Computed values

With PBEsol+U, we obtain for MgZnPbMnO6 (R3) a net magnetic moment μ of 0.30 μB/atom.